Compound, Symmetry, System, Functional, Result
Sc₄Ga₅Si₃, "Cm, no. 8", -, MS-PBEl, density of states within about 0.4 eV of the Fermi level 0.533 states/eV per atom
ordered Hf₀.₇₅Zr₀.₂₅O₂, "C2/m, no. 12", -, DFT-PBEsol, lowest optical phonon at the zone centre (negative if imaginary) 78.89 cm⁻¹; mean lattice thermal conductivity at 300 K 15.79 W/(m K); mean lattice thermal conductivity at 300 K with a single isotope of each element 15.89 W/(m K)
Cu₂Al₂SSe₃, "C2, no. 5", -, DFT-HSE06, energy of formation -0.85 eV per atom
NbSi, "Pm3̄m, no. 221", -, OFR2, density of states within about 0.2 eV of the Fermi level 0.804 states/eV per atom; mean Fermi velocity 4.725 10⁵ m/s
ordered CdS₀.₅Se₀.₅, "Pmn2₁, no. 31", -, PET-OMat-S (machine-learned potential), mean lattice thermal conductivity at 300 K 9.553 W/(m K); mean lattice thermal conductivity at 300 K with a single isotope of each element 9.803 W/(m K)
AlB₃N₄, "P4̄3m, no. 215", -1.5% uniaxial strain along [110], DFT-PBEsol, volume 6.9 Å³ per atom
FrRbAg₂Te₂, "P3̄m1, no. 164", -, DFT-r2SCAN, mean electron mass 0.10 electron masses
CdGePSb, "I2₁2₁2₁, no. 24", -, DFT-r2SCAN, lowest optical phonon at the zone centre (negative if imaginary) 46.46 cm⁻¹